With PBEsol + Landauer transport, we obtain for Co at the Σ5 (310)[001] symmetric tilt grain boundary of Cu (fcc) (substitutional (Cu replaced), solute loading 2.47 atoms per nm²) (remark: the same calculation in r2SCAN missed its lab check on pure metals' clean boundaries; the functionals differ widely on the added resistance; what a magnetic solute adds depends strongly on the functional; may not be converged) a specific resistance, ↑ spin channel only of 0.326 fΩ m² and a spin-down resistance-area product of 1.11 fΩ m².

With r2SCAN + Landauer transport, we obtain for the bcc Mo(110) / 9 atomic planes of O-terminated monoclinic MoO2(010) / hcp Ru(0001) junction (layers named in order from the bottom, domain matching 23:6:27 in surface cells, strain within 4%, close-packed rows offset in azimuth by 5° then 24° relative to the preceding layer) (remark: this method missed its lab check on sharp joins of pure metals; an idealized interface; a layer is distorted or partly rebuilt; a lower structure may exist) a specific resistance, ↑ spin channel only of 8.50 fΩ m² and a spin-down resistance-area product of 8.24 fΩ m².

With PBEsol + Landauer transport, we obtain for the Σ59 (7-13)[11-2] symmetric tilt grain boundary in CsCl-type RuAl (remark: the same calculation in r2SCAN missed its lab check on pure metals' clean boundaries; its magnetic state is unsure) a specific resistance, ↑ spin channel only of 2.02 fΩ m² and a spin-down resistance-area product of 2.02 fΩ m².

With LDA + Landauer transport, we obtain for the Mn-decorated Σ7(321)/[1̄11] STGB in fcc-Rh (substitutional (Rh replaced), solute loading 1.23 atoms per nm²) (remark: the same calculation in r2SCAN missed its lab check on pure metals' clean boundaries; what a magnetic solute adds depends strongly on the functional; may not be converged) a specific resistance, ↑ spin channel only of 1.04 fΩ m² and a spin-down resistance-area product of 1.09 fΩ m².

Calculations on Mn at the (10-13)[1-210] symmetric tilt grain boundary in hcp Ru (substituting for Ru, 4.5 solute atoms per nm²) with LDA + Landauer transport (remark: the same calculation in r2SCAN missed its lab check on pure metals' clean boundaries; the functionals differ widely on the added resistance; what a magnetic solute adds depends strongly on the functional; may not be converged) yield a specific resistance, ↑ spin channel only of 0.679 fΩ m² and a spin-down resistance-area product of 0.765 fΩ m².

Calculations on Co on the Al site at the Σ3 (111)[11̄0] symmetric tilt grain boundary of CsCl-type NiAl (solute concentration per unit boundary area: 1.76 nm⁻²) with r2SCAN + Landauer transport (remark: this method missed its lab check on pure metals' clean boundaries; what a magnetic solute adds depends strongly on the functional; may not be converged) yield a specific resistance, ↑ spin channel only of 1.63 fΩ m² and a spin-down resistance-area product of 2.02 fΩ m².

Calculations on the Mo/Mo via interface, bcc (110) on both sides, with 28.5 O atoms/nm² at the interface (bottom-up layer sequence, 0° between close-packed rows) with PBEsol + Landauer transport (remark: the same calculation in r2SCAN missed its lab check on sharp joins of pure metals; an idealized interface; its magnetic state is unsure; a lower structure may exist) yield a specific resistance, ↑ spin channel only of 11.5 fΩ m² and a spin-down resistance-area product of 11.5 fΩ m².

Calculations on the bcc Mo(110) / about 7 Å of melt-quenched MoO2 / fcc Rh(111) junction (the lowest in energy of 3 small samples, listed from the bottom up, matched at 14:15 surface cells, strained by up to 1.7%, each crystal's close-packed rows turned from the last one's by 11°) with LDA + Landauer transport (remark: the same calculation in r2SCAN missed its lab check on sharp joins of pure metals; a learned potential made the glass; its magnetic state is unsure) yield a specific resistance, ↑ spin channel only of 10.5 fΩ m² and a spin-down resistance-area product of 11.1 fΩ m².